| compound | space group | case | method | result |
|---|---|---|---|---|
| ordered Ge₀.₂₅Si₀.₇₅(100) slab | Pmmn, no. 59 | 9.7 Å layer with hydrogen surface passivation | r²SCAN | theoretical band gap 1.3 eV |
| Ti₂TlC MAX phase | - | Si_{C}, sublattice concentration 1/8 | r²SCAN | density of states within about 0.4 eV of the Fermi level 0.396 states/eV per atom |